Simulation summary

1. Mg₂PtGaO₆ (magnesium platinum gallium oxide) in R3, no. 146, V_Pt× center, 40-site supercell, all Δμ = 0 relative to the elemental phases: DFT (r2SCAN) E_form 7.49 eV
2. intermetallic Co₂Ni₃Cu₂ in I4mm, no. 107, (100) facet, film thickness 4.9 Å: PBEsol+DMFT largest paramagnetic-state d-shell local moment at long times 1.561 μ_B, largest unscreened (instantaneous) d-shell local moment 1.840 μ_B, quasi-particle mass in units of the bare band mass 3.798
3. Sc₃PdO (scandium palladium oxide) in Cmcm, no. 63, V_Sc× center (14-fold site), 30-site supercell, all Δμ = 0 relative to the elemental phases: DFT (PBEsol) E_form 2.54 eV
4. CsCl-type ThSe, (110) facet, film thickness 20.4 Å: hybrid DFT (HSE06) electron work function 2.26 eV
5. Sb2AsS2 in C2/m: BEEF-vdW density of states within about 0.4 eV of the Fermi energy 0.035 states/eV per atom
6. Fe2NiAs in I4/mmm, (100) surface, 3.5 Å film: hybrid DFT (HSE06) density of states within about 0.2 eV of the Fermi energy 0.144 states/eV per atom, electron spin polarization in an energy window around EF -3.20 %, maximum spin magnetic moment on a single atom 3.300 μ_B
7. orthorhombic DyAlO₃, (001) facet, film thickness 10.3 Å: DFT (PBEsol) (remark: doubtful) γ_surf 1.63 J/m^2
8. Al₆NP₄As in Pm, no. 6, V_Al× center (site 4 of 6), supercell size: 48 atoms: DFT (LDA) (remark: doubtful: the moment doesn't fit the electron count, so bands are partly filled on this k-mesh) calculated energy separation between the highest filled and lowest empty states 0.000 eV
9. Tl₂TaNbO₂Br₈ in P1, no. 1: rev-vdW-DF2 (remark: doubtful) me* 0.87 m0
10. FeRh₂Ge (iron rhodium germanide), (100) thin film, around 8 Å in thickness, indices relative to the ordered structure's axes, outermost Fe exchanged for Mn: HSE12 net spin moment 1.22 μB per atom
11. RbHI₂ in I4/mcm, no. 140: DFT (PBEsol) formation energy from the elements -0.95 eV atom⁻¹
12. intermetallic Sr₄Mg₃Ag in P4/mmm, no. 123, (110) facet, film thickness 8.6 Å: hybrid DFT (HSE06) calculated VBM–CBM gap 0.00 eV
13. Mn2FeNi in I-4m2: DFT (PBEsol) (remark: doubtful) density of states within about 0.4 eV of the Fermi energy 1.030 states/eV per atom, electron spin polarization in an energy window around EF 2.26 %
14. YB₄ (yttrium boride) in P4/mbm, no. 127, Cd_Y center, on 1 of 8 sublattice sites: DFT (r2SCAN) density of states within about 0.4 eV of the Fermi energy 0.118 states/eV per atom
15. HfZrTiTe6 in P3m1, Bi substituting for Hf, 1 in 4: r2SCAN+D3(BJ) density of states within about 0.4 eV of the Fermi energy 0.365 states/eV per atom
16. Sr2PAt in R-3m, Si substituting for P, 1 in 7: DFT (PBEsol) net spin magnetic moment per cell 0.997 μ_B, maximum spin magnetic moment on a single atom 0.189 μ_B